Calculations on a parallel bilayer of MoSe2 in AbA BcB stacking (at -1% biaxial strain, sites lettered from the bottom, anions in capitals) with optB86b-vdW (remark: not checked against measurements) yield a potential step (top vacuum minus bottom vacuum) of -48.4 mV, an interlayer shear frequency ωS in the rigid-layer model of 17.3 1/cm, an interlayer breathing frequency ωLB in the rigid-layer model of 28.9 1/cm, an energy difference between the two topmost valence bands at K of 53 meV and a V_top − V_bottom (mean electrostatic potential at each layer's atoms) of -45.6 mV.
With HSE06-D3(BJ) on r2SCAN+rVV10 geometries, we obtain for a 5-layer stack of BN in Ab Ca Bc Ca Ab stacking (sites lettered from the bottom, anions in capitals) (remark: not checked against measurements) a potential step (top vacuum minus bottom vacuum) of 0.0 mV and an out-of-plane dipole moment per unit area P_2D (positive upward) of 0.000 pC/m.